{"compound": "gaseous VCl3(OtBu)", "system": "name: (tert-butoxo)trichlorovanadium", "method": "ωB97M-V//ωB97X-D3(BJ)", "V(3d) character of the attached electron's orbital at the anion's equilibrium geometry [%]": 72, "Cl(3p) character of the attached electron's orbital at the anion's equilibrium geometry [%]": 17, "O(2p) character of the attached electron's orbital at the anion's equilibrium geometry [%]": 7, "weight of the relaxed anion's excess-electron orbital outside the span of the occupied free-atom shells [%]": 4, "r_rms (added-electron orbital, anion at its optimized geometry) [angstrom]": 1.4}